Relaxed structures from a DFT study of the recoil ejection of F from the surface of initially bare Ge(100), with buckled dimers (p(2×2)), then modified (added F: 1.6 per nm²)

They can include metastable forms, forms that only their symmetry keeps from distorting, and reference structures, such as a clean host or a free molecule. Many lattices were held, and may come from another functional. Learned potentials proposed many of the starting structures, and made any amorphous part.

A slab (2 F, 56 Ge and 16 H atoms), relaxed in r2SCAN with the first 32 atoms held:
74
Lattice="11.3135 0 0 0 11.3135 0 0 0 24.8" pbc="T T F"
H 3.683 0.842 2.007
H 9.322 0.855 2
H 4.815 1.974 2.007
H 10.459 1.992 2
H 0.855 3.665 2
H 6.498 3.683 2.007
H 1.992 4.802 2
H 7.63 4.815 2.007
H 3.665 6.511 2
H 9.34 6.498 2.007
H 4.802 7.649 2
H 10.472 7.63 2.007
H 0.842 9.34 2.007
H 6.511 9.322 2
H 1.974 10.472 2.007
H 7.649 10.459 2
Ge 2.828 0 2.938
Ge 8.485 0 2.938
Ge 0 2.828 2.938
Ge 5.657 2.828 2.938
Ge 2.828 5.657 2.938
Ge 8.485 5.657 2.938
Ge 0 8.485 2.938
Ge 5.657 8.485 2.938
Ge 1.414 1.414 4.353
Ge 7.071 1.414 4.353
Ge 4.243 4.243 4.353
Ge 9.899 4.243 4.353
Ge 1.414 7.071 4.353
Ge 7.071 7.071 4.353
Ge 4.243 9.899 4.353
Ge 9.899 9.899 4.353
Ge 11.302 0.011 5.763
Ge 8.518 2.791 5.764
Ge 2.795 2.862 5.77
Ge 0.009 5.648 5.772
Ge 5.646 5.668 5.763
Ge 2.865 8.452 5.764
Ge 8.444 8.526 5.771
Ge 5.672 11.298 5.77
Ge 4.23 1.426 7.102
Ge 7.08 4.224 7.099
Ge 9.878 7.093 7.109
Ge 1.433 9.89 7.098
Ge 9.906 1.389 7.263
Ge 1.401 4.255 7.274
Ge 4.268 7.064 7.263
Ge 7.056 9.914 7.289
Ge 5.685 2.801 8.49
Ge 8.483 5.646 8.499
Ge 0.011 8.487 8.5
Ge 2.855 11.286 8.489
Ge 11.287 2.837 8.719
Ge 2.82 5.684 8.719
Ge 8.49 0.01 8.754
Ge 5.647 8.48 8.753
Ge 1.458 1.356 10.035
Ge 4.301 4.199 10.035
Ge 7.1 1.572 10.093
Ge 9.746 4.209 10.102
Ge 7.234 7.112 10.097
Ge 1.449 7.224 10.103
Ge 9.859 9.736 10.097
Ge 4.084 9.869 10.091
Ge 6.445 4.958 10.919
Ge 10.62 6.351 10.881
Ge 0.699 10.525 10.919
Ge 5.204 0.451 11.196
Ge 3.419 2.237 11.229
Ge 8.088 3.22 11.746
Ge 8.928 8.042 11.72
Ge 2.437 8.883 11.746
F 5.547 0.101 12.905
F 2.966 2.689 12.886
